PBEsol+DMFT run on Fe₃Al in Fm3̄m finished: maximum PM-phase persistent d-shell moment = 2.208 μ_B, max. d-shell μ_inst = 2.537 μ_B
PBEsol+DMFT run on HfFe₅B₂ in Immm, point defect Va_B[0], 24-atom cell finished: maximum PM-phase persistent d-shell moment = 1.688 μ_B, max. d-shell μ_inst = 2.264 μ_B
PBEsol+DMFT run on Ca₃MnN₃ in Cmcm, point defect C_N (5-fold site), 1 in 12 finished: maximum PM-phase persistent d-shell moment = 2.039 μ_B, max. d-shell μ_inst = 2.478 μ_B
PBEsol+DMFT run on VMoO₅ in P4/n finished: maximum PM-phase persistent d-shell moment = 0.946 μ_B, max. d-shell μ_inst = 1.610 μ_B
PBEsol+DMFT run on NiZrGeAs in P4/nmm, (100) surface, 3.7 Å film finished: maximum PM-phase persistent d-shell moment = 0.040 μ_B, max. d-shell μ_inst = 1.011 μ_B, quasiparticle mass enhancement = 1.082
PBEsol+DMFT run on Pd₂BiTe₃ in P3̄m1, point defect As_Bi, 1 in 6 finished: maximum PM-phase persistent d-shell moment = 0.045 μ_B, max. d-shell μ_inst = 0.796 μ_B
PBEsol+DMFT run on Mg6NiO8 in Fm-3m finished: maximum PM-phase persistent d-shell moment = 0.036 μ_B, max. d-shell μ_inst = 1.172 μ_B
PBEsol+DMFT run on TaV₂Ni₆Zn₃ in Cmmm finished: maximum PM-phase persistent d-shell moment = 0.343 μ_B, max. d-shell μ_inst = 1.919 μ_B, quasiparticle mass enhancement = 1.365
PBEsol+DMFT run on Ti₂Ir₂CoCuAl₂ in P4̄m2, point defect Va_Co[0], 32-atom cell finished: maximum PM-phase persistent d-shell moment = 0.728 μ_B, max. d-shell μ_inst = 1.564 μ_B
PBEsol+DMFT run on WMnNi₂ in I4/mmm finished: maximum PM-phase persistent d-shell moment = 1.285 μ_B, max. d-shell μ_inst = 2.280 μ_B, quasiparticle mass enhancement = 2.227
PBEsol+DMFT run on Fe₃Co₄Ge in P4/mmm, point defect Pt_Co, 1 in 16 finished: maximum PM-phase persistent d-shell moment = 2.564 μ_B, max. d-shell μ_inst = 2.772 μ_B
PBEsol+DMFT run on Mn₄ZnGa₁₉ in Cm finished: maximum PM-phase persistent d-shell moment = 1.597 μ_B, max. d-shell μ_inst = 2.412 μ_B
PBEsol+DMFT run on MnRuCoGa in F4̄3m, point defect Co_Mn[0], 32-atom cell finished: maximum PM-phase persistent d-shell moment = 3.199 μ_B, max. d-shell μ_inst = 3.442 μ_B
PBEsol+DMFT run on CaNi₄AsP₂ in P4/mmm, point defect S_P, 1 in 8 finished: maximum PM-phase persistent d-shell moment = 0.087 μ_B, max. d-shell μ_inst = 0.981 μ_B
PBEsol+DMFT run on Fe4MnSi7 in C2/m, far pair finished: maximum PM-phase persistent d-shell moment = 3.071 μ_B, max. d-shell μ_inst = 3.329 μ_B
PBEsol+DMFT run on TiNi₃Al₄ in I4/mmm finished: maximum PM-phase persistent d-shell moment = 0.451 μ_B, max. d-shell μ_inst = 1.700 μ_B, quasiparticle mass enhancement = 1.398
PBEsol+DMFT run on Na2PbMnCl6 in R3, neutral Cl interstitial, 30-atom cell finished: maximum PM-phase persistent d-shell moment = 4.869 μ_B, max. d-shell μ_inst = 4.882 μ_B
PBEsol+DMFT run on Fe₇Rh in Im3̄m, point defect Va_Rh[0], 32-atom cell finished: maximum PM-phase persistent d-shell moment = 2.291 μ_B, max. d-shell μ_inst = 2.614 μ_B
PBEsol+DMFT run on Rh2AuIn in P4/mmm finished: maximum PM-phase persistent d-shell moment = 0.173 μ_B, max. d-shell μ_inst = 1.191 μ_B
PBEsol+DMFT run on MnFeRhSi in F4̄3m finished: maximum PM-phase persistent d-shell moment = 3.376 μ_B, max. d-shell μ_inst = 3.571 μ_B
PBEsol+DMFT run on Nb₂CuCS₂ in P3m1, point defect Sᵢ[0], 24-atom cell finished: maximum PM-phase persistent d-shell moment = 0.090 μ_B, max. d-shell μ_inst = 1.675 μ_B
PBEsol+DMFT run on RuRh2Co in P4/mmm finished: maximum PM-phase persistent d-shell moment = 1.002 μ_B, max. d-shell μ_inst = 1.727 μ_B
PBEsol+DMFT run on Fe₂Ni₃Cu in P4/mmm finished: maximum PM-phase persistent d-shell moment = 2.088 μ_B, max. d-shell μ_inst = 2.509 μ_B
PBEsol+DMFT run on Ba₃Ta₂TiO₉ in P3̄m1 finished: maximum PM-phase persistent d-shell moment = 0.391 μ_B, max. d-shell μ_inst = 1.369 μ_B, quasiparticle mass enhancement = 1.355
PBEsol+DMFT run on Ti₂CrCN₂ in I4mm (remark: not the ground state) finished: maximum PM-phase persistent d-shell moment = 2.394 μ_B, max. d-shell μ_inst = 2.800 μ_B
PBEsol+DMFT run on Ti₈Si₂C₃N in Cm finished: maximum PM-phase persistent d-shell moment = 0.123 μ_B, max. d-shell μ_inst = 1.579 μ_B, quasiparticle mass enhancement = 1.161
PBEsol+DMFT run on Ba₂MnPt₃Sn₄ in P4̄m2 finished: maximum PM-phase persistent d-shell moment = 3.640 μ_B, max. d-shell μ_inst = 3.752 μ_B
PBEsol+DMFT run on TiVZn₆ in P6̄m2 finished: maximum PM-phase persistent d-shell moment = 1.713 μ_B, max. d-shell μ_inst = 2.636 μ_B
PBEsol+DMFT run on Cr₄ZnC₂P in P6̄m2, (112̄0) face, 4.3 Å film finished: maximum PM-phase persistent d-shell moment = 0.768 μ_B, max. d-shell μ_inst = 2.024 μ_B, quasiparticle mass enhancement = 1.612
PBEsol+DMFT run on TaMoN2 in P-6m2 finished: maximum PM-phase persistent d-shell moment = 0.079 μ_B, max. d-shell μ_inst = 1.663 μ_B, quasiparticle mass enhancement = 1.076
PBEsol+DMFT run on NbTe₂ in P6₃/mmc, atomically thin sheet, 1 layer finished: maximum PM-phase persistent d-shell moment = 0.305 μ_B, max. d-shell μ_inst = 1.778 μ_B, quasiparticle mass enhancement = 1.199
PBEsol+DMFT run on MnCo2Al in Fm-3m, Sn substituting for Co, 1 in 16 finished: maximum PM-phase persistent d-shell moment = 3.260 μ_B, max. d-shell μ_inst = 3.475 μ_B